Simulation summary

[vdW-DF2] Al2CoIr, (110)-oriented slab, ca. 10 Å thick: D(E) averaged from about 0.2 eV below to about 0.2 eV above E_F = 0.460 states/eV per atom, highest spin magnetic moment among all atomic sites = 0.000 μ_B
[r2SCAN] rhombohedral AgPt2Sc4 (R-3m, no. 166), (10-11)-oriented surface, slab thickness = 11.8 Å: D(E) averaged from about 0.2 eV below to about 0.2 eV above E_F = 0.769 states/eV per atom
[HSE06] tetragonal BaP2RhRu (I-4m2, no. 119), (100)-oriented surface, slab thickness = 5.9 Å: D(E) averaged from about 0.2 eV below to about 0.2 eV above E_F = 0.454 states/eV per atom
[r2SCAN] lautite (AsCuS) (Pnma, no. 62), (110)-oriented surface, slab thickness = 7.1 Å: D(E) averaged from about 0.2 eV below to about 0.2 eV above E_F = 0.140 states/eV per atom
[mBEEF] VB3 (C2/m): D(E) averaged from about 0.2 eV below to about 0.2 eV above E_F = 0.186 states/eV per atom
[r2SCAN] monoclinic Ag2Au8Sc (C2/m, no. 12), (100)-oriented surface, slab thickness = 21.4 Å: D(E) averaged from about 0.2 eV below to about 0.2 eV above E_F = 0.272 states/eV per atom
[HSE06] Au2MgMn, (110)-oriented slab, roughly 9 Å in thickness, outermost Mg sites occupied by Zn (remark: doubtful): D(E) averaged from about 0.2 eV below to about 0.2 eV above E_F = 0.317 states/eV per atom, spin polarization near the Fermi level = -14.79 %
[BLYP] tetragonal CuInMgTi (P4mm, no. 99): D(E) averaged from about 0.2 eV below to about 0.2 eV above E_F = 0.796 states/eV per atom, Fermi-surface average of v_F = 2.765 10⁵ m/s
[TASK] orthorhombic AuPt3 (Pmmm, no. 47), (110)-oriented surface, slab thickness = 4.6 Å (remark: doubtful): D(E) averaged from about 0.2 eV below to about 0.2 eV above E_F = 1.475 states/eV per atom
[r2SCAN] CHf2Tl MAX phase, (10-10)-oriented surface, slab thickness = 5.7 Å: D(E) averaged from about 0.2 eV below to about 0.2 eV above E_F = 0.711 states/eV per atom
[PBEsol] FeTaZr2, (110)-oriented slab, roughly 9 Å in thickness, outermost Fe sites occupied by Co: D(E) averaged from about 0.2 eV below to about 0.2 eV above E_F = 0.890 states/eV per atom
[PBEsol] tetragonal MoTa (I4/mmm, no. 139): D(E) averaged from about 0.2 eV below to about 0.2 eV above E_F = 0.573 states/eV per atom
[HSE06] triclinic InSe3Sn (P-1, no. 2): D(E) averaged from about 0.2 eV below to about 0.2 eV above E_F = 0.192 states/eV per atom
[HSE06] tetragonal ordered Ta0.1Nb0.9 (P4/mmm, no. 123), (110)-oriented surface, slab thickness = 4.6 Å: D(E) averaged from about 0.2 eV below to about 0.2 eV above E_F = 0.841 states/eV per atom
[r2SCAN] Ti4RhPd (P4/mmm): D(E) averaged from about 0.2 eV below to about 0.2 eV above E_F = 0.627 states/eV per atom
[HSE06] tetragonal BaGe3Pd (I4mm, no. 107), (100)-oriented surface, slab thickness = 4.5 Å: D(E) averaged from about 0.2 eV below to about 0.2 eV above E_F = 0.466 states/eV per atom